When an O atom (bonded to 2 In and 1 Ga at 1.84 to 2.10 Å) in amorphous oxide with a metal composition of In:Ga:Zn = 2:3:1 (defect-free, quenched sample 6) is calculated with r²SCAN (remark: such values missed their lab check; a learned potential made the glass), the nuclear quadrupole coupling constant C_Q of ¹⁷O is 5.20 MHz and the EFG tensor asymmetry is 0.26.
When an O atom (bonded to 1 Ga and 2 Zn; to 1 Ga and 3 Zn without the defect; 2.49 Å from the defect) at an O vacancy (charge +2; the missing O was bonded to 1 Ga and 3 Zn; nearest metals Zn at 2.0 Å, Zn at 2.5 Å, Zn at 2.8 Å, Zn at 2.8 Å and Ga at 3.0 Å) in amorphous oxide with a metal composition of In:Ga:Zn = 1:3:6 is calculated with r²SCAN (remark: such values missed their lab check; a learned potential made the glass; includes a lasting rearrangement of the glass), the nuclear quadrupole coupling constant C_Q of ¹⁷O is 4.03 MHz and the EFG tensor asymmetry is 0.38.
When an O atom (bonded to 4 In; 2.87 Å from the defect) at an O vacancy (charge 0; the missing O was bonded to 2 In, 1 Ga and 1 Zn; nearest metals Zn at 1.7 Å, In at 2.1 Å, In at 2.1 Å, Ga at 2.5 Å and In at 3.3 Å) in amorphous In-Ga-Zn oxide (In:Ga:Zn = 1:2:1) is calculated with LAK on r2SCAN geometries (remark: such values missed their lab check; a learned potential made the glass), the nuclear quadrupole coupling constant C_Q of ¹⁷O is -2.28 MHz.
We ran HSE06 on r2SCAN geometries on an O atom (bonded to 2 In and 2 Zn at 1.92 to 2.27 Å) (the higher in coupling of 2 such) in amorphous In-Zn oxide (In:Zn = 1:1) (defect-free, quenched sample 7) (remark: such values missed their lab check; a learned potential made the glass) and found that its nuclear quadrupole coupling constant C_Q of ¹⁷O is 2.16 MHz.
We ran HSE06 on r2SCAN geometries on an O atom (bonded to 1 Ga and 2 Zn; 2.98 Å from the defect) at interstitial H (charge -1; as H on metal; nearest metals Ga at 1.6 Å, Zn at 1.8 Å, Zn at 3.0 Å, Ga at 3.4 Å and Ga at 3.4 Å) in amorphous oxide of Ga and Zn in the atomic ratio 2:1 (remark: such values missed their lab check; a learned potential made the glass; usually not the lowest form at this charge) and found that its nuclear quadrupole coupling constant C_Q of ¹⁷O is 5.56 MHz.
We ran HSE06 on r2SCAN geometries on an O atom (of a hydroxyl; neighbours In at 2.10 Å (which has 6 O), In at 2.26 Å (6 O), In at 2.32 Å (5 O); H at 0.975 Å; 0.98 Å from the defect) at two interstitial H from a split H2 (charge 0; as one H on metal and a hydroxyl; the metals nearest to either H are In at 1.9 Å, In at 2.0 Å, In at 2.5 Å, In at 2.6 Å and In at 2.7 Å) in amorphous oxide with a metal composition of In:Ga:Zn = 10:1:1 (remark: such values missed their lab check; a learned potential made the glass) and found that its nuclear quadrupole coupling constant C_Q of ¹⁷O is -5.43 MHz and its EFG tensor asymmetry is 0.10.
When an O atom (bonded to 1 In, 1 Ga and 1 Zn; to 1 In, 2 Ga and 1 Zn without the defect; 2.37 Å from the defect) at an O vacancy (charge 0; the missing O was bonded to 1 In and 2 Ga; nearest metals Ga at 1.1 Å, Ga at 1.7 Å, In at 2.6 Å, In at 3.0 Å and Zn at 3.3 Å) in amorphous oxide with a metal composition of In:Ga:Zn = 2:1:1 is calculated with r²SCAN (remark: such values missed their lab check; a learned potential made the glass), the nuclear quadrupole coupling constant C_Q of ¹⁷O is 2.92 MHz and the EFG tensor asymmetry is 0.33.
We ran LAK on r2SCAN geometries on an O atom (bonded to 3 In and 1 Ga; to 2 In and 1 Ga without the defect; 2.58 Å from the defect) at an O vacancy with one H 4.4 Å away (charge +1; as H on metal; the missing O was bonded to 2 Ga and 1 Zn; the metals nearest to the vacant site are Ga at 1.8 Å, Ga at 2.0 Å, Zn at 2.7 Å, Zn at 2.9 Å and Zn at 3.2 Å) in amorphous InGaZnO4 (cooled at 3 K/ps) (remark: such values missed their lab check; a learned potential made the glass) and found that its nuclear quadrupole coupling constant C_Q of ¹⁷O is 3.15 MHz.
When an O atom (of a hydroxyl; neighbours Ga at 1.92 Å (which has 4 O), In at 2.15 Å (4 O); H at 0.987 Å; 0.99 Å from the defect) at an O vacancy holding two H (charge +2; as one H on metal and a hydroxyl; the missing O was bonded to 3 In and 1 Ga; nearest metals In at 2.0 Å, In at 2.2 Å, Ga at 2.4 Å, In at 2.8 Å and In at 3.8 Å) in amorphous oxide of In and Ga in the atomic ratio 1:1 is calculated with LAK on r2SCAN geometries (remark: such values missed their lab check; a learned potential made the glass), the nuclear quadrupole coupling constant C_Q of ¹⁷O is 7.20 MHz and the EFG tensor asymmetry is 0.40.
When an O atom (bonded to 3 In and 1 Zn; 3.54 Å from the defect) at interstitial H (charge -1; as a hydroxyl; nearest metals Zn at 2.4 Å, Zn at 2.5 Å, In at 2.7 Å, In at 2.8 Å and In at 3.0 Å) in amorphous In-Zn oxide (In:Zn = 2:1) is calculated with HSE06 on r2SCAN geometries (remark: such values missed their lab check; a learned potential made the glass; metals trap two of the electrons, and in HSE06 such forms are almost never as stable as charge +1; includes a lasting rearrangement of the glass), the nuclear quadrupole coupling constant C_Q of ¹⁷O is -2.54 MHz.
When an O atom (bonded to 3 In; 3.32 Å from the defect) at interstitial H (charge -1; as H on metal; nearest metals In at 1.7 Å, In at 2.2 Å, In at 2.6 Å, In at 2.8 Å and In at 2.9 Å) in amorphous In2O3 is calculated with r²SCAN (remark: such values missed their lab check; a learned potential made the glass; usually not the lowest form at this charge), the nuclear quadrupole coupling constant C_Q of ¹⁷O is 4.28 MHz and the EFG tensor asymmetry is 0.45.
When an O atom (bonded to 1 Ga and 3 Zn at 1.90 to 2.08 Å) in amorphous oxide of Ga and Zn in the atomic ratio 1:1 (defect-free, quenched sample 4) is calculated with HSE06 on r2SCAN geometries (remark: such values missed their lab check; a learned potential made the glass), the nuclear quadrupole coupling constant C_Q of ¹⁷O is 1.75 MHz.
When an O atom (bonded to 1 In and 2 Ga at 1.86 to 2.21 Å) in amorphous oxide of In and Ga in the atomic ratio 1:2 (defect-free, quenched sample 7) is calculated with r²SCAN (remark: such values missed their lab check; a learned potential made the glass), the nuclear quadrupole coupling constant C_Q of ¹⁷O is 4.03 MHz and the EFG tensor asymmetry is 0.24.
When an O atom (bonded to 1 Ga and 2 Zn; 1.92 Å from the defect) at an O vacancy (charge +2; the missing O was bonded to 3 Zn; nearest metals Zn at 1.8 Å, Zn at 1.9 Å, Ga at 3.0 Å, Ga at 3.1 Å and Ga at 3.2 Å) in amorphous Ga-Zn oxide (Ga:Zn = 1:2) is calculated with r²SCAN (remark: such values missed their lab check; a learned potential made the glass; includes a lasting rearrangement of the glass), the nuclear quadrupole coupling constant C_Q of ¹⁷O is -4.57 MHz and the EFG tensor asymmetry is 0.77.
We ran HSE06 on r2SCAN geometries on an O atom (bonded to 1 In and 2 Ga; 2.43 Å from the defect) at interstitial H (charge -1; as a hydroxyl; nearest metals Ga at 2.3 Å, Ga at 2.5 Å, Ga at 2.6 Å, Ga at 2.7 Å and Ga at 2.9 Å) in amorphous In-Ga oxide (In:Ga = 1:5) (remark: such values missed their lab check; a learned potential made the glass; metals trap two of the electrons, and in HSE06 such forms are almost never as stable as charge +1; includes a lasting rearrangement of the glass) and found that its nuclear quadrupole coupling constant C_Q of ¹⁷O is 4.92 MHz.
When an O atom (bonded to 3 In and 1 Ga; 2.70 Å from the defect) at interstitial H (charge -1; as a hydroxyl; nearest metals In at 2.4 Å, In at 2.6 Å, In at 2.8 Å, In at 2.8 Å and In at 3.5 Å) in amorphous oxide of In and Ga in the atomic ratio 3:1 is calculated with LAK on r2SCAN geometries (remark: such values missed their lab check; a learned potential made the glass; it may ionize in a larger cell; metals trap two of the electrons, and in HSE06 such forms are almost never as stable as charge +1; includes a lasting rearrangement of the glass), the nuclear quadrupole coupling constant C_Q of ¹⁷O is 2.78 MHz.
We ran LAK on r2SCAN geometries on an O atom (bonded to 1 In and 3 Zn; 1.98 Å from the defect) at an O vacancy (charge +2; the missing O was bonded to 2 In and 2 Zn; nearest metals Zn at 2.1 Å, Zn at 2.5 Å, In at 2.5 Å, Zn at 2.9 Å and In at 2.9 Å) in amorphous In-Zn oxide (In:Zn = 1:3) (remark: such values missed their lab check; a learned potential made the glass; includes a lasting rearrangement of the glass) and found that its nuclear quadrupole coupling constant C_Q of ¹⁷O is 2.52 MHz.
We ran r²SCAN on an O atom (bonded to 1 In and 2 Zn; 2.97 Å from the defect) at an O vacancy (charge 0; the missing O was bonded to 2 In and 1 Ga; nearest metals In at 1.3 Å, In at 1.9 Å, Ga at 2.6 Å, Zn at 3.1 Å and In at 3.9 Å) in amorphous oxide with a metal composition of In:Ga:Zn = 4:1:1 (remark: such values missed their lab check; a learned potential made the glass) and found that its nuclear quadrupole coupling constant C_Q of ¹⁷O is 4.83 MHz and its EFG tensor asymmetry is 0.40.
We ran r²SCAN on an O atom (bonded to 2 In and 2 Zn; 3.79 Å from the defect) at an O vacancy (charge 0; the missing O was bonded to 2 In, 1 Ga and 1 Zn; nearest metals Ga at 1.5 Å, In at 2.1 Å, In at 2.6 Å, Zn at 2.9 Å and Zn at 3.0 Å) in amorphous In-Ga-Zn oxide (In:Ga:Zn = 3:2:1) (remark: such values missed their lab check; a learned potential made the glass) and found that its nuclear quadrupole coupling constant C_Q of ¹⁷O is 2.68 MHz and its EFG tensor asymmetry is 0.43.
When an O atom (bonded to 3 Ga; 3.13 Å from the defect) at an O vacancy holding one H (charge -1; as H on metal; the missing O was bonded to 2 Ga and 1 Zn; nearest metals Ga at 1.3 Å, Ga at 1.7 Å, Zn at 2.1 Å, Ga at 3.0 Å and Ga at 3.5 Å) in amorphous oxide with a metal composition of In:Ga:Zn = 1:4:1 is calculated with LAK on r2SCAN geometries (remark: such values missed their lab check; a learned potential made the glass; metals trap two of the electrons, and in HSE06 such forms are almost never as stable as charge +1), the nuclear quadrupole coupling constant C_Q of ¹⁷O is 5.03 MHz.
When an O atom (bonded to 2 In, 1 Ga and 1 Zn at 1.94 to 2.27 Å) in amorphous oxide with a metal composition of In:Ga:Zn = 3:1:1 (defect-free, quenched sample 7) is calculated with HSE06 on r2SCAN geometries (remark: such values missed their lab check; a learned potential made the glass; the sign means little, as η is near 1), the nuclear quadrupole coupling constant C_Q of ¹⁷O is 2.12 MHz.
When an O atom (bonded to 4 In; 3.65 Å from the defect) at an O vacancy (charge 0; the missing O was bonded to 2 In and 2 Ga; nearest metals Ga at 1.6 Å, In at 2.1 Å, Ga at 2.2 Å, In at 2.4 Å and Ga at 3.4 Å) in amorphous In-Ga oxide (In:Ga = 2:1) is calculated with r²SCAN (remark: such values missed their lab check; a learned potential made the glass; the structure isn't a minimum in HSE06; the sign means little, as η is near 1), the nuclear quadrupole coupling constant C_Q of ¹⁷O is -2.45 MHz and the EFG tensor asymmetry is 0.94.
When an O atom (bonded to 1 Ga and 3 Zn at 1.90 to 2.02 Å) in amorphous oxide with a metal composition of In:Ga:Zn = 2:1:3 (defect-free, quenched sample 5) is calculated with HSE06 on r2SCAN geometries (remark: such values missed their lab check; a learned potential made the glass; the sign means little, as η is near 1), the nuclear quadrupole coupling constant C_Q of ¹⁷O is -2.13 MHz.
When an O atom (bonded to 3 In; 2.96 Å from the defect) at an O vacancy (charge 0; the missing O was bonded to 3 In; nearest metals In at 1.6 Å, In at 1.9 Å, In at 2.1 Å, In at 3.6 Å and In at 3.6 Å) in amorphous oxide of In and Zn in the atomic ratio 5:1 is calculated with LAK on r2SCAN geometries (remark: such values missed their lab check; a learned potential made the glass), the nuclear quadrupole coupling constant C_Q of ¹⁷O is 5.23 MHz.
When an O atom (bonded to 2 Ga and 1 Zn; 3.01 Å from the defect) at an O vacancy (charge +2; the missing O was bonded to 2 Ga and 1 Zn; nearest metals Ga at 1.8 Å, Zn at 2.4 Å, Ga at 2.5 Å, Ga at 3.2 Å and Ga at 3.5 Å) in amorphous oxide of Ga and Zn in the atomic ratio 5:1 is calculated with LAK on r2SCAN geometries (remark: such values missed their lab check; a learned potential made the glass), the nuclear quadrupole coupling constant C_Q of ¹⁷O is -5.46 MHz.
We ran r²SCAN on an O atom (bonded to 3 Ga; 2.36 Å from the defect) at an O vacancy with one H 2.6 Å away (charge -1; as H on metal; the missing O was bonded to 4 Ga; the metals nearest to the vacant site are Ga at 1.5 Å, Ga at 1.8 Å, Ga at 2.3 Å, Ga at 2.3 Å and Ga at 3.3 Å) in amorphous-phase Ga$_{2}$O$_{3}$ (remark: such values missed their lab check; a learned potential made the glass; metals trap two of the electrons) and found that its nuclear quadrupole coupling constant C_Q of ¹⁷O is 4.34 MHz and its EFG tensor asymmetry is 0.43.
We ran HSE06 on r2SCAN geometries on an O atom (bonded to 4 Zn; 3.91 Å from the defect) at interstitial H (charge -1; as a hydroxyl; nearest metals Zn at 2.2 Å, Zn at 2.2 Å, Zn at 2.6 Å, In at 2.7 Å and In at 2.9 Å) in amorphous In-Zn oxide (In:Zn = 1:2) (remark: such values missed their lab check; a learned potential made the glass; it may ionize in a larger cell; metals trap two of the electrons, and in HSE06 such forms are almost never as stable as charge +1) and found that its nuclear quadrupole coupling constant C_Q of ¹⁷O is -1.99 MHz.
We ran r²SCAN on an O atom (bonded to 1 Ga and 2 Zn at 1.88 to 1.95 Å) in amorphous oxide of Ga and Zn in the atomic ratio 1:5 (defect-free, quenched sample 5) (remark: such values missed their lab check; a learned potential made the glass) and found that its nuclear quadrupole coupling constant C_Q of ¹⁷O is 4.63 MHz and its EFG tensor asymmetry is 0.60.
We ran LAK on r2SCAN geometries on an O atom (bonded to 2 In and 1 Zn; 3.81 Å from the defect) at interstitial H (charge -1; as a hydroxyl; nearest metals Ga at 2.5 Å, Zn at 2.5 Å, Zn at 2.6 Å, Ga at 2.7 Å and In at 2.9 Å) in amorphous oxide with a metal composition of In:Ga:Zn = 1:3:2 (remark: such values missed their lab check; a learned potential made the glass; metals trap two of the electrons, and in HSE06 such forms are almost never as stable as charge +1; includes a lasting rearrangement of the glass) and found that its nuclear quadrupole coupling constant C_Q of ¹⁷O is -3.59 MHz.
When an O atom (bonded to 1 In and 2 Ga; 2.86 Å from the defect) at an O vacancy with one H 3.0 Å away (charge -1; as H on metal; the missing O was bonded to 1 In and 2 Zn; the metals nearest to the vacant site are In at 1.5 Å, Zn at 1.7 Å, Zn at 2.6 Å, Ga at 3.1 Å and Zn at 3.1 Å) in amorphous In-Ga-Zn oxide (In:Ga:Zn = 1:1:4) is calculated with LAK on r2SCAN geometries (remark: such values missed their lab check; a learned potential made the glass; metals trap two of the electrons, and in HSE06 such forms are almost never as stable as charge +1), the nuclear quadrupole coupling constant C_Q of ¹⁷O is 4.59 MHz.
We ran LAK on r2SCAN geometries on an O atom (neighbours Zn at 1.93 Å (which has 4 O), Zn at 1.98 Å (4 O), Zn at 2.00 Å (4 O), In at 2.35 Å (5 O); 3.05 Å from the defect) at an O vacancy holding one H (charge +1; as H on metal; the missing O was bonded to 3 In and 1 Zn; nearest metals Zn at 1.9 Å, In at 2.1 Å, In at 2.2 Å, In at 2.8 Å and Zn at 3.0 Å) in amorphous oxide with a metal composition of In:Ga:Zn = 5:1:3 (remark: such values missed their lab check; a learned potential made the glass) and found that its nuclear quadrupole coupling constant C_Q of ¹⁷O is 5.09 MHz and its EFG tensor asymmetry is 0.48.
We ran HSE06 on r2SCAN geometries on an O atom (bonded to 4 Zn; 3.28 Å from the defect) at an O vacancy holding one H (charge +1; as H on metal; the missing O was bonded to 1 In and 3 Zn; nearest metals In at 2.0 Å, Zn at 2.1 Å, Zn at 2.3 Å, Zn at 3.1 Å and Zn at 3.2 Å) in amorphous oxide of In and Zn in the atomic ratio 1:5 (remark: such values missed their lab check; a learned potential made the glass) and found that its nuclear quadrupole coupling constant C_Q of ¹⁷O is 4.49 MHz.